Within DFT (r2SCAN), the PbAl2O4(100) surface (Ama2, #40) (outermost layer a half layer of PbO, subsurface AlO, from the bulk band edges) is found to have an ionization potential of 7.09 eV. Within DFT (r2SCAN), a random alloy of MgSi0.625Ge0.375P2 (I-42d) is found to have a mixing energy of 0.7 meV/atom, an interaction parameter of 0.013 eV per shared site, a density of 2.55 g/cm³ and a volume above Vegard's law of 0.0 %.